Calculated properties

rhombohedral Y3AgAl8 (space group R3m) was studied in r2SCAN, where its yttrium 4d occupation number per atom equals 2.2, its occupied Y 4d band centre relative to EF equals -1.99 eV, its silver 4d occupation number per atom equals 9.8, its occupied Ag 4d band centre relative to EF equals -5.12 eV, its aluminum 3p occupation number per atom equals 2.2 and its occupied Al 3p band centre relative to EF equals -3.37 eV. Within r2SCAN, Sc5Co2PtIn2 (space group P4/mbm) (remark: metallic, and in good metals electrons carry most of the heat) is found to have a K/μ of 2.65, a longitudinal sound velocity of 4.56 km s⁻¹, a transverse sound velocity of 2.28 km s⁻¹, a mean sound velocity vm of 2.56 km s⁻¹, a Debye temperature θD of 285 K and a minimum lattice thermal conductivity of 0.71 W/mK.